First-principles data

Task: estimate the a calculation of effective masses (r2SCAN on HSE06's structure, without spin-orbit coupling) result for PbHf3O8 [P-4m2, No. 115].
Answer: energy separation to the next band at the valence band maximum 0.16 eV

Task: estimate the a calculation of effective masses (r2SCAN on HSE06's structure, without spin-orbit coupling) result for Zr3SnO8 [P-4m2, No. 115].
Answer: energy separation to the next band at the valence band maximum 0.24 eV